DFT results

HSE gives ZrAg₅Sb (P4/mmm) an average DOS within approximately ±0.2 eV of the Fermi level of 0.517 states/eV per atom.
LDA gives MoGeO₂ (R3̄m) (uniaxial [112̄0] strain of -1%) (remark: doubtful) an average DOS within approximately ±0.2 eV of the Fermi level of 0.336 states/eV per atom.
r²SCAN gives AgTeF₆ (Fm3̄m) ((111)-plane biaxial strain: +0.8%) an average DOS within approximately ±0.2 eV of the Fermi level of 0.177 states/eV per atom, an E(ε) − E(0) of 0.140 meV atom⁻¹ and a mean biaxial stress (tension positive) of 0.132 GPa.
rev-vdW-DF2 predicts that Sn₂S₃ (tin sesquisulfide) (C2/m) has an average DOS within approximately ±0.2 eV of the Fermi level of 0.319 states/eV per atom.
r²SCAN predicts that IrAgCu₃ (Cm) ((001) biaxial strain, ε∥ = +3.6%, ε⊥ = 0) has an average DOS within approximately ±0.2 eV of the Fermi level of 0.576 states/eV per atom, an E(ε) − E(0) of 42.53 meV atom⁻¹ and a mean biaxial stress (tension positive) of 12.67 GPa.
BEEF-vdW predicts that CaCo₂SiSb (I4mm) has an average DOS within approximately ±0.2 eV of the Fermi level of 0.692 states/eV per atom.
r2SCAN+rVV10 predicts that NbWSSe₃ (P3m1) has an average DOS within approximately ±0.2 eV of the Fermi level of 0.447 states/eV per atom.
BLYP predicts that Ca₂PdSn (P4/mmm) (remark: doubtful) has an average DOS within approximately ±0.2 eV of the Fermi level of 0.340 states/eV per atom and a mean carrier speed at the Fermi energy of 7.938 10⁵ m/s.
r2SCAN+D3(BJ) predicts that SnVS₃Se (P3m1) has an average DOS within approximately ±0.2 eV of the Fermi level of 0.292 states/eV per atom, a DOS spin polarization near EF of 43.03 % and a largest local magnetic moment (spin contribution) of 1.302 μ_B.
r2SCAN-L gives ZrVAg (P4/nmm) (P = 2.5 GPa) an average DOS within approximately ±0.2 eV of the Fermi level of 0.845 states/eV per atom.
r2SCAN+D3(BJ) predicts that ZrTiVS₆ (Cm) has an average DOS within approximately ±0.2 eV of the Fermi level of 0.219 states/eV per atom, a DOS spin polarization near EF of 89.56 % and a largest local magnetic moment (spin contribution) of 1.073 μ_B.
MS2 predicts that LiRuPdIn (F4̄3m) has an average DOS within approximately ±0.2 eV of the Fermi level of 0.725 states/eV per atom and a mean carrier speed at the Fermi energy of 4.873 10⁵ m/s.
rVV10+SOC gives Cu2MoBr6 (R-3) an average DOS within approximately ±0.2 eV of the Fermi level of 0.531 states/eV per atom, a largest local magnetic moment (spin contribution) of 1.873 μ_B and a highest atom-resolved orbital moment mL in absolute value of 0.057 μ_B.
LDA gives Pt₆InGe (I4̄2m) an average DOS within approximately ±0.2 eV of the Fermi level of 0.512 states/eV per atom.
optB88-vdW gives Co₄AlIn₂Ge (Pmmm) ((001) biaxial strain, ε∥ = +4.5%, ε⊥ = 0) an average DOS within approximately ±0.2 eV of the Fermi level of 0.558 states/eV per atom, a DOS spin polarization near EF of 23.20 % and a largest local magnetic moment (spin contribution) of 0.683 μ_B.
GGA-PBEsol predicts that CaNiCu (Imma) has an average DOS within approximately ±0.2 eV of the Fermi level of 0.348 states/eV per atom, a GH of 40.06 GPa, a polycrystalline Young's modulus (Hill) of 104.7 GPa, a Drude ħω_p (rms average over x, y and z) of 3.538 eV, a (ρλ)_avg over directions of 19.26 10⁻¹⁶ Ω m² and a Poisson's ratio (Voigt–Reuss–Hill average) of 0.307.